According to G0W0@ωB97X-D3(BJ)//ωB97X-D3(BJ), gaseous Ru(MeCp)(NH2) (name: amido(methylcyclopentadienyl)ruthenium) (remark: not checked against measurements) has a binding energy of occupied level 13 (counted from the highest, with levels of like energy grouped) of 14.6 eV, a binding energy of occupied level 14 (counted from the highest, with levels of like energy grouped) of 15.4 eV, a binding energy of occupied level 15 (counted from the highest, with levels of like energy grouped) of 16.9 eV, a binding energy of occupied level 16 (counted from the highest, with levels of like energy grouped) of 17.9 eV, a binding energy of occupied level 17 (counted from the highest, with levels of like energy grouped) of 21.5 eV and a binding energy of occupied level 18 (counted from the highest, with levels of like energy grouped) of 22.6 eV.

At the G0W0@ωB97X-D3(BJ)//ωB97X-D3(BJ) level, gaseous GeCl2I (name: dichloroiodogermyl radical) (remark: not checked against measurements) shows a binding energy of occupied level 13 (counted from the highest, with levels of like energy grouped) of 17.7 eV, a binding energy of occupied level 14 (counted from the highest, with levels of like energy grouped) of 21.9 eV, a binding energy of occupied level 15 (counted from the highest, with levels of like energy grouped) of 25.1 eV and a binding energy of occupied level 16 (counted from the highest, with levels of like energy grouped) of 25.8 eV.

At the G0W0@ωB97X-D3(BJ)//ωB97X-D3(BJ) level, gaseous BCl3(SMe2) (name: trichloro(dimethyl sulfide)boron) (remark: not checked against measurements) shows a binding energy of occupied level 13 (counted from the highest, with levels of like energy grouped) of 21.3 eV, a binding energy of occupied level 14 (counted from the highest, with levels of like energy grouped) of 24.1 eV, a binding energy of occupied level 15 (counted from the highest, with levels of like energy grouped) of 24.4 eV, a binding energy of occupied level 16 (counted from the highest, with levels of like energy grouped) of 25.5 eV and a binding energy of occupied level 17 (counted from the highest, with levels of like energy grouped) of 26.9 eV.

At the G0W0@ωB97X-D3(BJ)//ωB97X-D3(BJ) level, gaseous Mo(NtBu)2Me2 (name: bis(tert-butylimido)dimethylmolybdenum) (remark: not checked against measurements) shows a binding energy of occupied level 13 (counted from the highest, with levels of like energy grouped) of 14.0 eV, a binding energy of occupied level 14 (counted from the highest, with levels of like energy grouped) of 15.1 eV, a binding energy of occupied level 15 (counted from the highest, with levels of like energy grouped) of 15.3 eV, a binding energy of occupied level 16 (counted from the highest, with levels of like energy grouped) of 15.5 eV, a binding energy of occupied level 17 (counted from the highest, with levels of like energy grouped) of 17.6 eV and a binding energy of occupied level 18 (counted from the highest, with levels of like energy grouped) of 21.3 eV.

At the G0W0@ωB97X-D3(BJ)//ωB97X-D3(BJ) level, gaseous BMe2(OAc) (name: (acetato)dimethylborane) shows a binding energy of occupied level 13 (counted from the highest, with levels of like energy grouped) of 19.5 eV.

According to G0W0@ωB97X-D3(BJ)//ωB97X-D3(BJ), gaseous SiCl2(OMe2) (name: dichloro(dimethyl ether)silicon) has a binding energy of occupied level 13 (counted from the highest, with levels of like energy grouped) of 17.8 eV and a binding energy of occupied level 14 (counted from the highest, with levels of like energy grouped) of 18.6 eV.

At the G0W0@ωB97X-D3(BJ)//ωB97X-D3(BJ) level, gaseous Co(C2H4) (name: (ethylene)cobalt) (remark: not checked against measurements; a ground state's spin is unsure; spin-contaminated) shows a binding energy of occupied level 13 (counted from the highest, with levels of like energy grouped) of 14.8 eV, a binding energy of occupied level 14 (counted from the highest, with levels of like energy grouped) of 14.9 eV, a binding energy of occupied level 15 (counted from the highest, with levels of like energy grouped) of 16.1 eV, a binding energy of occupied level 16 (counted from the highest, with levels of like energy grouped) of 19.5 eV, a binding energy of occupied level 17 (counted from the highest, with levels of like energy grouped) of 19.8 eV and a binding energy of occupied level 18 (counted from the highest, with levels of like energy grouped) of 24.4 eV.

At the G0W0@ωB97X-D3(BJ)//ωB97X-D3(BJ) level, gaseous V(OH)(OEt)3 (name: triethoxo(hydroxo)vanadium) (remark: not checked against measurements) shows a binding energy of occupied level 13 (counted from the highest, with levels of like energy grouped) of 15.9 eV, a binding energy of occupied level 14 (counted from the highest, with levels of like energy grouped) of 16.0 eV, a binding energy of occupied level 15 (counted from the highest, with levels of like energy grouped) of 16.1 eV, a binding energy of occupied level 16 (counted from the highest, with levels of like energy grouped) of 16.2 eV, a binding energy of occupied level 17 (counted from the highest, with levels of like energy grouped) of 16.2 eV and a binding energy of occupied level 18 (counted from the highest, with levels of like energy grouped) of 20.2 eV.

At the G0W0@ωB97X-D3(BJ)//ωB97X-D3(BJ) level, gaseous Mo(iPrCp)2H2 (name: dihydridobis(isopropylcyclopentadienyl)molybdenum) (remark: not checked against measurements) shows a binding energy of occupied level 13 (counted from the highest, with levels of like energy grouped) of 13.2 eV, a binding energy of occupied level 14 (counted from the highest, with levels of like energy grouped) of 13.4 eV, a binding energy of occupied level 15 (counted from the highest, with levels of like energy grouped) of 13.7 eV, a binding energy of occupied level 16 (counted from the highest, with levels of like energy grouped) of 13.7 eV, a binding energy of occupied level 17 (counted from the highest, with levels of like energy grouped) of 14.2 eV and a binding energy of occupied level 18 (counted from the highest, with levels of like energy grouped) of 14.6 eV.

According to G0W0@ωB97X-D3(BJ)//ωB97X-D3(BJ), gaseous WO2(NEtMe)2 (name: bis(ethylmethylamido)dioxotungsten) (remark: not checked against measurements) has a binding energy of occupied level 13 (counted from the highest, with levels of like energy grouped) of 14.3 eV, a binding energy of occupied level 14 (counted from the highest, with levels of like energy grouped) of 14.5 eV, a binding energy of occupied level 15 (counted from the highest, with levels of like energy grouped) of 15.3 eV, a binding energy of occupied level 16 (counted from the highest, with levels of like energy grouped) of 16.2 eV, a binding energy of occupied level 17 (counted from the highest, with levels of like energy grouped) of 16.7 eV and a binding energy of occupied level 18 (counted from the highest, with levels of like energy grouped) of 19.8 eV.

According to G0W0@ωB97X-D3(BJ)//ωB97X-D3(BJ), gaseous NFBr (name: bromofluoronitrogen) (remark: not checked against measurements) has a binding energy of occupied level 13 (counted from the highest, with levels of like energy grouped) of 23.1 eV, a binding energy of occupied level 14 (counted from the highest, with levels of like energy grouped) of 23.8 eV, a binding energy of occupied level 15 (counted from the highest, with levels of like energy grouped) of 27.4 eV, a binding energy of occupied level 16 (counted from the highest, with levels of like energy grouped) of 28.1 eV and a binding energy of occupied level 17 (counted from the highest, with levels of like energy grouped) of 39.7 eV.

At the G0W0@ωB97X-D3(BJ)//ωB97X-D3(BJ) level, gaseous Htriaz (name: 1,3-diisopropyltriazene) shows a binding energy of occupied level 13 (counted from the highest, with levels of like energy grouped) of 17.1 eV and a binding energy of occupied level 14 (counted from the highest, with levels of like energy grouped) of 18.4 eV.

According to G0W0@ωB97X-D3(BJ)//ωB97X-D3(BJ), gaseous P(OH)2 (name: dihydroxophosphorus) (remark: not checked against measurements) has a binding energy of occupied level 13 (counted from the highest, with levels of like energy grouped) of 21.1 eV, a binding energy of occupied level 14 (counted from the highest, with levels of like energy grouped) of 31.8 eV and a binding energy of occupied level 15 (counted from the highest, with levels of like energy grouped) of 32.8 eV.

According to G0W0@ωB97X-D3(BJ)//ωB97X-D3(BJ), gaseous Ga(NEtMe)2 (name: bis(ethylmethylamido)gallium) (remark: not checked against measurements) has a binding energy of occupied level 13 (counted from the highest, with levels of like energy grouped) of 14.0 eV, a binding energy of occupied level 14 (counted from the highest, with levels of like energy grouped) of 14.3 eV, a binding energy of occupied level 15 (counted from the highest, with levels of like energy grouped) of 14.5 eV, a binding energy of occupied level 16 (counted from the highest, with levels of like energy grouped) of 15.0 eV, a binding energy of occupied level 17 (counted from the highest, with levels of like energy grouped) of 15.5 eV and a binding energy of occupied level 18 (counted from the highest, with levels of like energy grouped) of 15.8 eV.

According to G0W0@ωB97X-D3(BJ)//ωB97X-D3(BJ), gaseous Cr(CO)4(NH3) (name: amminetetracarbonylchromium) (remark: not checked against measurements) has a binding energy of occupied level 13 (counted from the highest, with levels of like energy grouped) of 18.4 eV, a binding energy of occupied level 14 (counted from the highest, with levels of like energy grouped) of 18.4 eV, a binding energy of occupied level 15 (counted from the highest, with levels of like energy grouped) of 18.7 eV, a binding energy of occupied level 16 (counted from the highest, with levels of like energy grouped) of 29.6 eV, a binding energy of occupied level 17 (counted from the highest, with levels of like energy grouped) of 33.3 eV and a binding energy of occupied level 18 (counted from the highest, with levels of like energy grouped) of 34.0 eV.

According to G0W0@ωB97X-D3(BJ)//ωB97X-D3(BJ), gaseous Mo(CO)(PH3) (name: carbonyl(phosphine)molybdenum) (remark: not checked against measurements; a ground state's spin is unsure) has a binding energy of occupied level 13 (counted from the highest, with levels of like energy grouped) of 14.3 eV, a binding energy of occupied level 14 (counted from the highest, with levels of like energy grouped) of 16.6 eV, a binding energy of occupied level 15 (counted from the highest, with levels of like energy grouped) of 21.1 eV and a binding energy of occupied level 16 (counted from the highest, with levels of like energy grouped) of 31.7 eV.

At the G0W0@ωB97X-D3(BJ)//ωB97X-D3(BJ) level, gaseous Ir(iPr-amd)(CO) (name: carbonyl(N,N'-diisopropylacetamidinato)iridium) (remark: not checked against measurements) shows a binding energy of occupied level 13 (counted from the highest, with levels of like energy grouped) of 14.5 eV, a binding energy of occupied level 14 (counted from the highest, with levels of like energy grouped) of 14.6 eV, a binding energy of occupied level 15 (counted from the highest, with levels of like energy grouped) of 14.8 eV, a binding energy of occupied level 16 (counted from the highest, with levels of like energy grouped) of 15.3 eV, a binding energy of occupied level 17 (counted from the highest, with levels of like energy grouped) of 15.4 eV and a binding energy of occupied level 18 (counted from the highest, with levels of like energy grouped) of 15.5 eV.

At the G0W0@ωB97X-D3(BJ)//ωB97X-D3(BJ) level, gaseous HfCp2Br2 (name: dibromobis(cyclopentadienyl)hafnium) (remark: not checked against measurements) shows a binding energy of occupied level 13 (counted from the highest, with levels of like energy grouped) of 18.5 eV, a binding energy of occupied level 14 (counted from the highest, with levels of like energy grouped) of 22.7 eV, a binding energy of occupied level 15 (counted from the highest, with levels of like energy grouped) of 22.7 eV, a binding energy of occupied level 16 (counted from the highest, with levels of like energy grouped) of 22.9 eV, a binding energy of occupied level 17 (counted from the highest, with levels of like energy grouped) of 23.0 eV and a binding energy of occupied level 18 (counted from the highest, with levels of like energy grouped) of 27.5 eV.

At the G0W0@ωB97X-D3(BJ)//ωB97X-D3(BJ) level, gaseous Zr(allyl)Cl3 (name: (allyl)trichlorozirconium) (remark: not checked against measurements) shows a binding energy of occupied level 13 (counted from the highest, with levels of like energy grouped) of 24.1 eV, a binding energy of occupied level 14 (counted from the highest, with levels of like energy grouped) of 24.4 eV, a binding energy of occupied level 15 (counted from the highest, with levels of like energy grouped) of 26.3 eV and a binding energy of occupied level 16 (counted from the highest, with levels of like energy grouped) of 38.1 eV.

At the G0W0@ωB97X-D3(BJ)//ωB97X-D3(BJ) level, gaseous Rh(NMe2) (name: (dimethylamido)rhodium) (remark: not checked against measurements) shows a binding energy of occupied level 13 (counted from the highest, with levels of like energy grouped) of 14.8 eV, a binding energy of occupied level 14 (counted from the highest, with levels of like energy grouped) of 15.1 eV, a binding energy of occupied level 15 (counted from the highest, with levels of like energy grouped) of 15.5 eV, a binding energy of occupied level 16 (counted from the highest, with levels of like energy grouped) of 19.7 eV, a binding energy of occupied level 17 (counted from the highest, with levels of like energy grouped) of 22.6 eV and a binding energy of occupied level 18 (counted from the highest, with levels of like energy grouped) of 27.0 eV.

According to G0W0@ωB97X-D3(BJ)//ωB97X-D3(BJ), gaseous Ni(CO)(PMe3) (name: carbonyl(trimethylphosphine)nickel) (remark: not checked against measurements) has a binding energy of occupied level 13 (counted from the highest, with levels of like energy grouped) of 18.3 eV, a binding energy of occupied level 14 (counted from the highest, with levels of like energy grouped) of 22.9 eV, a binding energy of occupied level 15 (counted from the highest, with levels of like energy grouped) of 24.8 eV and a binding energy of occupied level 16 (counted from the highest, with levels of like energy grouped) of 33.6 eV.